{"compound": "a Si vacancy with added H near the interface of SiO2 on 4H-SiC(11-20)", "system": "2.3 Å into the 4H-SiC from interface 1", "method": "DFT-HSE06", "remark": "one site in one model; this method missed its lab check", "isotropic C-13 hyperfine coupling of the atom with the most spin at charge state -1 [MHz]": 60.2}